Computed values

r2SCAN gives the (331) face of CaAcZn₂ (No. 225) an E_surf of 0.8 J/m².
r2SCAN gives the (021) surface of PbZn16Ti7O32 (C2/m) an E_surf of 1.1 J/m².
r2SCAN gives the (0001) face of Sc₂Cu₁₇ (No. 166) an E_surf of 1.5 J/m².
r2SCAN predicts that the (100) face of TlTi₈Nb₈Sb₇O₄₈ (No. 1) (remark: perhaps lowered by a distortion) has an E_surf of 1.1 J/m².
r2SCAN predicts that the (001) surface of Ba4Sn11OsO16 (P1) (remark: may be polar) has an E_surf of 0.4 J/m².
r2SCAN predicts that the (10-12) surface of Cr4GaAlC2 (P-6m2) has an E_surf of 1.9 J/m².
r2SCAN predicts that the (31̄2̄1) face of La₆WO₁₂ (No. 148) has an E_surf of 0.7 J/m².
r2SCAN+rVV10 gives the (10-1) surface of Ag3Sb4Te8 (P2/m) (remark: perhaps lowered by a distortion) an E_surf of 0.1 J/m².
r2SCAN predicts that the (112̄2) face of calciotantite (CaTa₄O₁₁) has an E_surf of 1.3 J/m².
PBEsol gives the (112̄2) face of Zr₅Ge₃ (No. 193) an E_surf of 1.9 J/m².
r2SCAN+D4 predicts that the (001) face of AsSe₂ (No. 5) has an E_surf of 0.1 J/m².
r2SCAN gives the (001) face of thallium(III) fluoride (No. 71) (remark: perhaps lowered by a distortion) an E_surf of 0.3 J/m².
r2SCAN+rVV10 gives the (101) surface of PtSe (P42/m) an E_surf of 1.2 J/m².
r2SCAN+U predicts that the (101) face of ludwigite-type Ni₂GaO₂(BO₃) has an E_surf of 1.4 J/m².
r2SCAN gives the (211) face of Ta₃Ru₅B₂ (No. 127) an E_surf of 3.2 J/m².
r2SCAN gives the (100) face of PdV₂O₆ (No. 2) an E_surf of 0.7 J/m².
r2SCAN+D4 predicts that the (100) face of Ag₄Ta₇SbF₄₈ (No. 1) has an E_surf of 0.1 J/m².
r2SCAN gives the (211) face of Ta₃In (No. 223) an E_surf of 2.0 J/m².
r2SCAN+rVV10 predicts that the (113) face of SrGa₂Te₂Se₂ (No. 66) has an E_surf of 0.4 J/m².
r2SCAN predicts that the (110) face of ZnBeSi₂N₄ (No. 7) (remark: may be polar) has an E_surf of 2.2 J/m².
PBEsol predicts that the (101̄7) face of Hf₂Nb₂C₃ (No. 166) has an E_surf of 2.2 J/m².
PBEsol gives the (101̄) face of SrCa₃Ni₄(SO₄)₈ (No. 5) an E_surf of 0.6 J/m².
r2SCAN gives the (213̄4) face of Pr₃HoO₆ (No. 148) an E_surf of 1.2 J/m².
r2SCAN+rVV10 gives the (102) surface of CdZn3Te4 (I-42m) an E_surf of 0.4 J/m².